Simulation summary

We ran MACE-MPA-0 (machine-learned potential) on Ni<sub>2</sub>Nb<sub>5</sub> in I4/mmm, No. 139 and found that its lowest optical-branch frequency at the BZ center (negative for an imaginary mode) is 74.07 1/cm.
When Tl2SnF6 in Fm-3m is calculated with SevenNet-l3i5 (machine-learned potential), the lowest optical-branch frequency at the BZ center (negative for an imaginary mode) is -44.71 1/cm.
We ran PET-OMat-S (machine-learned potential) on CoFe<sub>2</sub>Cu<sub>3</sub> in Pm, No. 6 and found that its lowest optical-branch frequency at the BZ center (negative for an imaginary mode) is 57.80 1/cm.
When MoLaSbO<sub>6</sub> in P312, No. 149 is calculated with CHGNet 0.3.0 (machine-learned potential), the lowest optical-branch frequency at the BZ center (negative for an imaginary mode) is -173.8 1/cm.